Simulation summary

When K2MnVCl6 (P21/c) is calculated with r²SCAN+U, the occupation n_3p per Cl atom is 5.7 and the VBM-referenced center of mass of the occupied Cl 3p partial DOS is -3.34 eV. When CoSbSe (Pmn21) is calculated with r2SCAN, the occupation n_4p per Se atom is 4.5 and the barycentre of the filled part of the Se 4p band referenced to the Fermi energy is -4.27 eV. We ran r²SCAN+U on K2CrH2F8 (P21/c) and found that its occupation n_3p per K atom is 6.0, its VBM-referenced center of mass of the occupied K 3p partial DOS is -10.20 eV, its occupation n_3d per Cr atom is 3.7, its VBM-referenced center of mass of the occupied Cr 3d partial DOS is -3.14 eV, its occupation n_1s per H atom is 0.3 and its VBM-referenced center of mass of the occupied H 1s partial DOS is -6.48 eV. When LiHg2GaCl4 (Fddd) is calculated with r²SCAN+rVV10, the occupation n_5d per Hg atom is 10, the VBM-referenced center of mass of the occupied Hg 5d partial DOS is -4.36 eV, the occupation n_4s per Ga atom is 0.9, the VBM-referenced center of mass of the occupied Ga 4s partial DOS is -9.31 eV, the occupation n_4p per Ga atom is 1.6 and the occupation n_3p per Cl atom is 5.5. When Ba2Ag3GaAl4 (P-4m2) is calculated with r2SCAN, the occupation n_5p per Ba atom is 6.0, the barycentre of the filled part of the Ba 5p band referenced to the Fermi energy is -13.36 eV, the occupation n_4d per Ag atom is 9.8, the barycentre of the filled part of the Ag 4d band referenced to the Fermi energy is -5.30 eV, the occupation n_4s per Ga atom is 1.2 and the barycentre of the filled part of the Ga 4s band referenced to the Fermi energy is -6.32 eV. When La2TiPt4Sn3 (P-4m2) is calculated with r2SCAN, the occupation n_5d per La atom is 2.1, the barycentre of the filled part of the La 5d band referenced to the Fermi energy is -2.31 eV, the occupation n_4f per La atom is 0.2, the barycentre of the filled part of the La 4f band referenced to the Fermi energy is -1.86 eV, the occupation n_3d per Ti atom is 2.7 and the barycentre of the filled part of the Ti 3d band referenced to the Fermi energy is -1.92 eV. When Nb6Ru5Ir (Cm) is calculated with r2SCAN, the occupation n_4d per Nb atom is 4.1, the barycentre of the filled part of the Nb 4d band referenced to the Fermi energy is -2.87 eV, the occupation n_4d per Ru atom is 7.3, the barycentre of the filled part of the Ru 4d band referenced to the Fermi energy is -2.83 eV, the occupation n_5d per Ir atom is 7.8 and the barycentre of the filled part of the Ir 5d band referenced to the Fermi energy is -3.55 eV. We ran r2SCAN on Ba3Gd4O9 (R3) and found that its occupation n_5p per Ba atom is 5.9, its VBM-referenced center of mass of the occupied Ba 5p partial DOS is -11.09 eV, its occupation n_5d per Gd atom is 1.3, its VBM-referenced center of mass of the occupied Gd 5d partial DOS is -1.95 eV, its occupation n_4f per Gd atom is 7.1 and its VBM-referenced center of mass of the occupied Gd 4f partial DOS is -1.92 eV.